Compound	Space group	Theory	Result
Ba1 Ca1 Cu1 O3	C2/m	r²SCAN	specific heat capacity at constant volume cV (T = 298 K) 0.444 kJ/(kg K)
enargite-type Cu3PSe4	-	r²SCAN	piezoelectric stress coefficient e33 maximized over crystal orientation 0.08 C/m²; longitudinal piezoelectric d constant maximised over direction 1.0 pC/N; maximum shear piezoelectric response d_shear 2.4 pC/N; magnitude of the hydrostatic piezoelectric coefficient dh 0.1 pC/N; highest longitudinal piezoelectric coefficient g 8.6 mV m/N; highest thickness coupling coefficient k_t² 0.0 %